beta-trisilicon tetranitride, point defect C_Si, charge +1, spin 1/2, about Cs symmetry, nucleus: Si with 4 N at 1.73 to 1.75 Å, 3.34 Å from the atom with the most spin, mean of 2 alike by r2SCAN on HSE06 geometries (remark: the isotropic part lacks core polarization) -> isotropic ²⁹Si hyperfine coupling a 3.04 MHz, axial ²⁹Si hyperfine coupling b (A∥ = a + 2b) -0.53 MHz
gaseous 1-methoxy-2-methyl-2-propanol (Hmmp), C atom (bonded to 3 H and O), isolated molecule by r2SCAN+rVV10 -> shortest bond length C-H 1.09 Å, longest bond length C-H 1.10 Å, bond length C-O 1.41 Å
Ru substituting for Co at the Σ11 (113)[1-10] symmetric tilt grain boundary in fluorite CoSi2, 2.13 solute atoms per nm² by r2SCAN + Landauer transport (remark: this method missed its lab check on pure metals' clean boundaries; may not be converged) -> specific resistance added to the clean boundary's -0.36 fΩ m², specific resistance 1.63 fΩ m², mean electron reflection probability 56.6 %, Landauer conductance per area 0.3482 ×10¹⁵ S/m²
methylated a-SiO2 slab modeling SiOCH, bearing 2.8 Si-CH3 groups and 1.4 OH groups per nm², reaction [CO2]H* + RuO4 → [CO2]ORuO2(OH)* at a full inhibitor layer of HCOOH (bound by HCOOH + OH* → CHO2* + H2O; 1.4 per nm²), 1.45 nm² supercell, gas pressure 10 Pa by transition-state theory on rev-vdW-DF2//r2SCAN+rVV10 (remark: not checked against measurements; one patch of a glass that a learned potential made; the slab may have a lower form; with estimated vibrations) -> log10 of the net rate per site in s⁻¹, ignoring competing reactions (150 °C) -3.5, log10 of the net rate per site in s⁻¹, ignoring competing reactions (250 °C) -2.7, log10 of the net rate per site in s⁻¹, ignoring competing reactions (350 °C) -2.3
TiN(001)–amorphous ZrO2–TiN(001) junction with O added at an areal density of 5.2 nm⁻², Zr atom (bonded to 7 O at 2.05 to 2.29 Å; 3.6 Å into the amorphous ZrO2 from the electrode's outer plane) in a stack by LAK ΔSCF on r2SCAN geometries (remark: atoms' shifts narrowly missed their lab check; one small model of the interface; the shift's zero is unsure by a few tenths of an eV) -> core-level Zr 3d binding-energy shift (relative to the mean line 3 to 5.5 Å from the metal in the amorphous ZrO2) -0.23 eV
hydroxylated α-Al2O3(0001), with 15.3 bridging OH per nm², band of the C-H stretch of CH bonded to two C and Hf (the higher in wavenumber of 2 such; 4 modes per cell) at the reacting site after the step O-H* + Hf(MeCp)2Me(OMe) → O-Hf(MeCp)2(OMe)* + CH4, 1.4 nm² cell by rev-vdW-DF2 (remark: the product may have lower forms) -> mean length of the stretching bonds 1.089 Å
FE Hf0.5Zr0.5O2(111) (Pca2_1) between V-terminated VN(111) plates with no voltage across them, tFE = 6 cation layers, ordered cations, B1-VN strained to the FE lattice, abrupt monodomain model, P vs. cubic fluorite by RPBE on r2SCAN+rVV10 geometries (remark: the same calculation in r2SCAN+rVV10 missed its lab check; the electrode is strained by up to 6.9%; an electrode reconstructed; includes any change in the interface's bonding) -> change in the electron barrier on polarization switching (pointing away from the electrode minus toward it) 0.09 eV
InGaZnO4 (indium gallium zinc oxide) [P2/m, monoclinic], Si_Ga–N_O complex, Ga and Zn ordered in rows, charge +1, spin 1/2, on the O site with 2 Ga and 2 Zn at a mean 2.03 Å, about C1 symmetry, nucleus: O with 1 Si at 1.69 Å and 3 In at 2.27 to 2.32 Å, 2.6 Å from the atom with the most spin by DD-PBE0 on HSE06 geometries -> isotropic ¹⁷O hyperfine coupling a -9.86 MHz, axial ¹⁷O hyperfine coupling b (A∥ = a + 2b) -7.15 MHz, quadrupole coupling eQVzz/h of ¹⁷O -2.38 MHz, net spin on the atom (in its Voronoi cell) 0.039 electrons
pre-reactive complex in the gas-phase reaction of NbCl5 with HN(CH3)2 forming Nb(N(CH3)2)Cl4 and HCl, spin multiplicity 1 by ωB97X-D3(BJ) -> H-Cl distance (bond that the reaction forms) 2.71 Å, H-Cl Mayer bond order (bond that the reaction forms) 0.00
gaseous Co(SiCl3)(CO)4⁻, doublet, anion of: tetracarbonyl(trichlorosilyl)cobalt by ωB97X-D3(BJ) -> largest C-Co-Si angle 175 degrees
antipolar HfO2 (orthorhombic, Pbca, No. 61) with site occupancies of 12.5% La (cation) and 6.25% F (anion), stress-free, Hf28La4O60F4 SQS supercell, one configuration by DFT (r2SCAN) (remark: not checked against measurements) -> shortest edge of the pseudocubic cell 5.106 Å, middle edge of the pseudocubic cell 5.168 Å, longest edge of the pseudocubic cell 5.295 Å
Si occupying one C site near the interface between (11-20)-oriented 4H-SiC and its SiO2 overlayer, 0.3 Å into the 4H-SiC from interface 2, at a site bonded to 1 O + 3 Si by TASK (remark: one site in one model; shallow levels aren't counted; includes a wider rearrangement of the stack; its depth differs with its charge) -> stable charge with the Fermi level at the VBM of 4H-SiC 2 e, stable charge with the Fermi level at the CBM of 4H-SiC 0.00 e
bare Ru(0001), Ti atom (bonded to 4 N, and to Ru of the surface) of intact adsorbed Ti(NMe2)4, coverage 0.99 per nm² by RPBE ΔSCF on r2SCAN+rVV10 geometries (remark: not checked against measurements; less sure for a transition metal in a compound) -> core-level Ti 2p3/2 binding-energy shift (relative to Ti bonded to 4 N in gaseous Ti(NMe2)4, after adding the adsorbate-free surface's work function) -0.60 eV
tetragonal rutile tin(IV) oxide, Vac_O–Ga_Sn complex, charge state +1 by DFT (r2SCAN) -> Bader charge of O (mean over 2 atoms 3.6 Å from the defect's centre) -1.28 e, Bader charge of O (one atom 3.7 Å from the defect's centre) -1.25 e, Bader charge of Sn (one atom 5.9 Å from the defect's centre) 2.56 e
AlN(10-10) with NH2 and H coadsorbed on all surface Al and N sites, respectively (one per site), reaction N-H* + BCl3 → N-BCl2* + HCl (first ligand exchange), in-plane supercell area of 0.93 nm² by transition-state theory on RPBE//r2SCAN+rVV10 (remark: r2SCAN+rVV10 missed its lab check on barriers; a lower path may exist; the products lie above the transition state) -> log10 of the rate constant of crossing the barrier in s⁻¹ (from the adsorbed state, 100 °C) 10.6, log10 of the rate constant of crossing the barrier in s⁻¹ (from the adsorbed state, 200 °C) 11.0, log10 of the rate constant of crossing the barrier in s⁻¹ (from the adsorbed state, 300 °C) 11.3, log10 of the rate constant of crossing the barrier in s⁻¹ (from the adsorbed state, 400 °C) 11.4
bare TiN(100), reaction MoOF4 → MoOF3* + F* at a full inhibitor layer of butanethiol (bound by BuSH → C4H9S* + ½ H2; 5.6 per nm²), 1.78 nm² cell, gas at 10 Pa by transition-state theory on optB88-vdW//r2SCAN+rVV10 (remark: not checked against measurements; from a constrained structure, not a true saddle; its electronic state is in doubt; other bonds change too; the adsorbed precursor is ionized, so this holds only at about one per cell; the inhibitors move aside, over an unknown barrier; the reference layer relaxed to a lower form; the top may be a constrained point on the way into the layer; with estimated vibrations) -> log10 of the net rate per site in s⁻¹, ignoring competing reactions (250 °C) -7.1, log10 of the net rate per site in s⁻¹, ignoring competing reactions (400 °C) -5.6, log10 of the net rate per site in s⁻¹, ignoring competing reactions (550 °C) -6.4